Formula & System & Theory & Remark & Change in apparent activation energy relative to the clean surface, both measured from the gas phase [eV] \\
\hline
decomposition of (CH₃)₂NNH₂* into CH₃N(CH₂)NH₂* and H* over Ir(111) with MeCp preadsorbed at 1.9 × 10¹⁴ cm⁻² & surface cell area 1.61 nm² & rev-vdW-DF2 & this method missed its lab check on clean surfaces' barriers; the clean surface's cell may differ in width & 0.58 \\
the reaction TiF4* + Al* → TiF3* + AlF* on Al-terminated γ-TiAl(110) precovered with 17.5 Al per nm² & 1.37 nm² cell & rev-vdW-DF2 & this method missed its lab check on clean surfaces' barriers; the clean surface's value is doubtful; the barrier may be too low, as DFT didn't follow the whole path & 1.23 \\
reaction Ru(dmbd)(CO)3* → Ru(dmbd)(CO)2* + CO* on Ru(0001) precovered with 3.8 CO per nm² & 1.59 nm² cell, dmbd: 2,3-dimethylbutadiene & rev-vdW-DF2 & this method missed its lab check on clean surfaces' barriers; the clean surface's value is doubtful & 0.02 \\
reaction Si₃H₈* → SiH₃SiHSiH₃* + H* on Si-terminated NiSi₂(111) precovered with 1.7 PF₃ per nm² & surface cell area 1.15 nm² & rev-vdW-DF2 & this method missed its lab check on clean surfaces' barriers; it binds differently on the clean surface & 0.03 \\
the reaction Ru(chd)(CO)3* → Ru(cyclo[CH2CHCHCHCHCH])(CO)3* + H* on Al-terminated RuAl(100) precovered with 22.3 Ru per nm² & 1.61 nm² cell, chd: 1,3-cyclohexadiene & RPBE//rev-vdW-DF2 & the program warned about an electronic state; the layer rearranges into a higher form than its reference, and a lower one may exist; the search may have missed a lower arrangement of the layer; it binds differently on the clean surface; further bonds break past the saddle & -2.85 \\
splitting of Mo(CH₃NCH₂)* into Mo* and CH₃NCH₂* on Si-terminated Mo₃Si(110) precovered by 17.7 Si per square nanometre & surface cell area 1.35 nm² & rev-vdW-DF2 & this method missed its lab check on clean surfaces' barriers; the barrier may be too high, as the path starts above the reactants' lowest state; the search may have missed a lower arrangement of the layer; only an estimate, as no saddle converged & -0.14 \\
the reaction CH3OH* → CH3O* + H* on Rh(111) precovered with 1.3 acac per nm² & 1.57 nm² cell, acac: acetylacetonate & r2SCAN+rVV10//rev-vdW-DF2 & the same calculation in rev-vdW-DF2 missed its lab check on clean surfaces' barriers; the slab's lower magnetic state isn't used; the clean surface's cell may differ in width & -0.06 \\
HCOOH(ads) → HCOO(ads) + H(ads) on Mo(110) at a C₆H₆ precoverage of 1.7 nm⁻² & surface cell area 1.75 nm² & r2SCAN+rVV10//rev-vdW-DF2 & the same calculation in rev-vdW-DF2 missed its lab check on clean surfaces' barriers; the clean surface's cell may differ in width & -0.09 \\
the reaction Si3H8* → SiH3SiH2* + SiH3* on Co/Si-terminated CoSi(100) precovered with 2.6 acac per nm² & 1.56 nm² cell, acac: acetylacetonate & rev-vdW-DF2 & this method missed its lab check on clean surfaces' barriers; the clean surface's cell may differ in width & 2.60 \\
the reaction Co(tmeda)Cl2* → CoCl2* + tmeda* on Si-terminated CoSi2(111) precovered with 6.1 I per nm² & 1.49 nm² cell, tmeda: tetramethylethylenediamine & optB88-vdW//rev-vdW-DF2 & the same calculation in rev-vdW-DF2 missed its lab check on clean surfaces' barriers; the layer rearranges into a higher form than its reference, and a lower one may exist; the search may have missed a lower arrangement of the layer; getting through the layer probably has a higher barrier; it binds differently on the clean surface & 1.75 \\
SiH₂Cl₂* → SiH₂Cl* + Cl* on Si-terminated IrSi(011) (b < a < c) with 5.1 F nm⁻² preadsorbed & surface cell area 1.57 nm² & r2SCAN+rVV10//rev-vdW-DF2 & the same calculation in rev-vdW-DF2 missed its lab check on clean surfaces' barriers; only an estimate, as no saddle converged; the clean surface's value is doubtful; it binds differently on the clean surface & 0.50 \\
reaction Ni(dmap)2* → Ni(CH3N(CH3)CHCH(CH3)O)(dmap)* + H* on Ni/Si-terminated NiSi(111) precovered with 2.6 N(CH3)2 per nm² & 1.54 nm² cell, dmap: 1-dimethylamino-2-propoxide & RPBE//rev-vdW-DF2 & the layer rearranges into a higher form than its reference, and a lower one may exist; the clean surface was searched harder than the layer & 3.09 \\